Simulation summary

We ran r2SCAN+rVV10 on RaSr2Te3 (space group P-3m1) and found that its mh* (ab plane) is 0.74 m0 and its effective mass of holes in the c direction is 0.66 m0.
When OsOBr₂ (space group Immm, orthorhombic) is calculated with r2SCAN+rVV10, the effective mass of holes in the a direction is 0.14 m0, the b-axis hole mass mh,b is 7.2 m0 and the effective mass of holes in the c direction is 14 m0.
We ran DFT (r2SCAN) on Li2SO4 (space group Cmcm) and found that its effective mass of holes in the a direction is 1.8 m0, its effective mass of holes in the c direction is 2.7 m0 and its b-axis hole mass mh,b is 3.5 m0.
We ran r2SCAN+rVV10 on Rb₅InBr₆ (space group C2/m, monoclinic) and found that its hole effective mass perpendicular to the ab plane is 4.4 m0, its effective mass of holes in the a direction is 5.3 m0 and its b-axis hole mass mh,b is 28 m0.
When C₁₄H₁₅NO (space group Pc, monoclinic) is calculated with r2SCAN+rVV10, the effective hole mass along a direction tilted 15° from the normal to the b–c plane is 4.6 m0, the b-axis hole mass mh,b is 7.1 m0 and the hole effective mass at 15 degrees from the crystallographic c direction is 9.9 m0.
We ran DFT (r2SCAN) on AcAlMoO₆ (space group P312, trigonal) and found that its mh* (ab plane) is 3.0 m0 and its effective mass of holes in the c direction is 1.2 m0.
We ran DFT (r2SCAN) on CdPaPuO6 (space group P42nm) and found that its mh* (ab plane) is 17 m0 and its effective mass of holes in the c direction is 3.5 m0.
When Cs₂CuP (space group Cmcm, orthorhombic) is calculated with r2SCAN+rVV10, the effective mass of holes in the a direction is 0.95 m0, the effective mass of holes in the c direction is 1.1 m0 and the b-axis hole mass mh,b is 7.2 m0.